* CaBi2O6 [P-31m], (11-20) surface, 11.1 Å film: DFT (LDA) ionization potential 7.41 eV
* ordered InP0.2As0.4Sb0.4 [Imm2], (100) surface plane, slab thickness = 6.6 Å: DFT (LDA) electron affinity 4.62 eV